Calculated properties

HSE06 predicts that Zn3SbI2Cl (Pm) has an assured valence-band Fermi surface complexity factor Nv*K* from HSE06 of 3.0, an assured hole density-of-states effective mass (HSE06) of 0.69 m₀, an electron complexity factor (HSE06) of 1, a smallest principal electron effective mass (HSE06) of 0.24 m₀, a HSE06 electron effective mass along the heaviest direction of 0.29 m₀ and a minimum vertical separation between the two lowest conduction bands near the CBM (HSE06) of 0.44 eV. HSE06 predicts that Cd3SbI2Cl (Pm) has an assured valence-band Fermi surface complexity factor Nv*K* from HSE06 of 2.6, an assured hole density-of-states effective mass (HSE06) of 0.69 m₀, an electron complexity factor (HSE06) of 1, a smallest principal electron effective mass (HSE06) of 0.19 m₀, a HSE06 electron effective mass along the heaviest direction of 0.26 m₀ and a minimum vertical separation between the two lowest conduction bands near the CBM (HSE06) of 0.52 eV.